## alpha-tetrathiafulvalene (C6H4S4) [P21/c]
LDA results
calculated E_gap: 1.1 eV

## HfO₂ (hafnium oxide) [Pa3̄, No. 205]
r2SCAN results
remark: doubtful: two programs disagree under PBEsol
mean distance to the closest neighbouring atom: 2.097 Å
unit-cell parameter a: 5.136 Å
mean bond length between the Hf site and its 6 nearest neighbours: 2.097 Å

## HfPd₇ [Fm3̄m, No. 225], at 6 gigapascals
GFN1-xTB (tight binding) results
volume per atom: 16 Å^3/atom

## ZrGa12 [Fm-3m]
LDA results
density of electronic states g(E) within roughly 0.4 eV on either side of the Fermi level: 0.447 states/eV per atom

## C₁₀H₂₄P₂O₄ [C2/m, No. 12]
rVV10 results
ΔH_f: -0.3 eV per atom

## Ba4ZrSn2RuO12 [R-3m]
r2SCAN results
volume per atom: 15 Å^3/atom

## YAgTe₂ [P3̄m1, No. 164]
r2SCAN results
unit-cell parameter a: 4.357 Å
c: 7.032 Å
density: 6.492 g/cc
mean distance to the closest neighbouring atom: 3.058 Å
experiment: YAgTe2 (trigonal, CuScS2 type, P3m1): density = 6.6 g/cm³ (X-ray)

## NbFeSb (niobium iron antimonide) [P6₃mc, No. 186]
SevenNet-0 (machine-learned potential) results
isotropic shear modulus μ (Hill approximation): 35.74 GPa
Young's modulus E in the Hill approximation: 99.26 GPa
stiffness matrix element C11: 202.9 GPa
stiffness matrix element C12: 146.3 GPa
stiffness matrix element C13: 112.7 GPa
stiffness matrix element C33: 195.6 GPa

## Al5As3Se3 [Pmm2], at 1.5 GPa
HSE06 results
longest As bond length in the first coordination shell: 2.447 Å
volumetric change: -2.731 %

## ordered CuCo₄In₂.₅Ga₀.₅ [I4/mmm, No. 139]
r2SCAN results
ΔH_f: 0.2 eV per atom

## TiTa2Mo [Fm-3m]
HSE06 results
density of electronic states g(E) within roughly 0.2 eV on either side of the Fermi level: 1.143 states/eV per atom
average v_F: 5.681 10⁵ m/s

## AgGaO2 [Pna21]
HSE06 results
onset energy of strong light absorption (abs. coeff. 10/μm): 3.611 eV
reflectance (589 nm): 15.78 %
refractive index at 589 nm: 2.292
imaginary refractive index (589 nm): 0.220
refractive index at 193 nm: 2.002
imaginary refractive index (193 nm): 0.553